Crystal & Functional & Remark & Depth of the deepest binding site below the free-atom energy (positive if bound) [eV] & Relative energy of the permeation transition state (reference: isolated atom) [eV] & Energy at the most stable site relative to an adatom on the pristine sheet [eV] & Energy of the penetration transition state referenced to the adatom on the pristine sheet [eV] \\
\hline
Ta/1H-MoS₂ free-standing monolayer with one S2 double vacancy, both S atoms of a column removed (one Ta atom) & RPBE on r2SCAN+rVV10 geometries & the same calculation in r2SCAN+rVV10 missed its lab check & 5.45 & -1.64 & -3.14 & 0.67 \\